Computed values

AgCuB$_{2}$S$_{4}$ (I$\bar{4}$), (100) in-plane biaxial strain of -1.2% by r²SCAN (remark: without LO-TO splitting) → top zone-centre optical mode 660 cm-1
Ga2SbTe4 (I4/m) by PBEsol (remark: without LO-TO splitting) → top zone-centre optical mode 218 cm-1
Ni$_{2}$LuLa$_{2}$ (Cmmm) by PBEsol (remark: without LO-TO splitting) → top zone-centre optical mode 169 cm-1
SeO$_{2}$ (Pmc2$_{1}$) by PET-OMat-S+D3(BJ) (machine-learned potential) (remark: without LO-TO splitting) → top zone-centre optical mode 885 cm-1